DFT results

With r2SCAN, we obtain for GaP(110) with a Lu overlayer an interface energy of -2.74 J/m².
Calculations on ZnTe/ZnTe0.75S0.25 (substrate: ZnTe0.75S0.25(001)) with HSE06 with spin–orbit coupling yield an electron barrier from the first layer into the second of -0.476 eV, a hole barrier from the first layer into the second of 0.274 eV, a computed first layer's gap of 2.02 eV and a computed second layer's gap of 1.82 eV.
Calculations on GaSb0.5As0.5/AlAs (substrate: In0.0625Ga0.9375As(001)) with HSE06 with spin–orbit coupling yield an electron barrier from the first layer into the second of -0.111 eV, a hole barrier from the first layer into the second of 1.22 eV, a computed first layer's gap of 0.861 eV and a computed second layer's gap of 1.97 eV.
With r2SCAN+rVV10, we obtain for hexagonal Mg(0001) deposited on hexagonal Cd(0001) a work of separation of 0.958 J/m², a shortest distance across of 2.92 Å and a contact potential of -0.0171 eV.
Calculations on P31c Si3N4(10-10) on Pmc21 AlInN2(100) [wurtzite (11-20)] with r2SCAN+rVV10 yield a work of separation of 3.32 J/m², a shortest distance across of 1.75 Å and an interface dipole of 2.49 eV.
With HSE06 with spin–orbit coupling, we obtain for CdTe/MgTe0.875Se0.125 (substrate: CdTe(001)) an electron barrier from the first layer into the second of 0.861 eV, a hole barrier from the first layer into the second of 0.639 eV, a computed first layer's gap of 1.27 eV and a computed second layer's gap of 2.77 eV.
With r2SCAN, we obtain for Ru2Si2Y [I4/mmm, #139] a net moment of 0.00 μB per atom.
Calculations on orthorhombic Y4C5(010) deposited on cubic BN(110) with r2SCAN+rVV10 (remark: this method failed a lab check: work of separation) yield a work of separation of 2.24 J/m².
With r2SCAN, we obtain for B2Fe3Mn2 [I41/amd, #141] a density of 7.24 g/cm³, an energy above competing phases of 47 meV/atom, a cohesive energy of 4.91 eV/atom and a states at Fermi level of 0.50 per eV per atom.
With HSE06 with spin–orbit coupling, we obtain for In0.25Ga0.75As0.75Sb0.25/GaSb0.5625As0.4375 (substrate: InP(001)) an electron barrier from the first layer into the second of 0.326 eV, a hole barrier from the first layer into the second of -0.168 eV, a computed first layer's gap of 0.534 eV and a computed second layer's gap of 0.693 eV.
With r2SCAN+rVV10, we obtain for F-43m ZnSe(100) on P63/mmc WSe2(0001), fit 2 a work of separation of 0.318 J/m², a shortest distance across of 2.91 Å and an interface dipole of 0.503 eV.
With r2SCAN+rVV10, we obtain for cubic InSb(110) deposited on cubic CaTe(100) a work of separation of 0.415 J/m², a shortest distance across of 3.12 Å and an interface dipole of 0.730 eV.
Calculations on W(110) on N-ended TaN(11−21) (ε-TaN structure) with r2SCAN+rVV10 yield a work of separation of 3.87 J/m², a work of adhesion (at most twice the metal's surface energy) of 3.87 J/m², a contact angle of 90.6 degrees and a spacing of 1.18 Å.
With r2SCAN+rVV10 with HSE06 band edges, we obtain for orthorhombic BiVO4(010) with a cubic NaF(100) overlayer a valence offset (film less substrate) of -1.68 eV and a conduction offset (film less substrate) of 3.61 eV.
With r2SCAN with HSE06 band edges, we obtain for Mo2C on InGaAs2(110) (remark: this method failed a lab check: a barrier's change between two contacts on one III–V crystal; this method failed a lab check: a barrier's change between two nitrides or other such compounds on Si or Ge) an electron barrier of -0.240 eV and a hole barrier of 0.759 eV.
With r2SCAN+rVV10, we obtain for Hg4Al6Te13 [I-43m] a net moment of 0.00 μB per atom.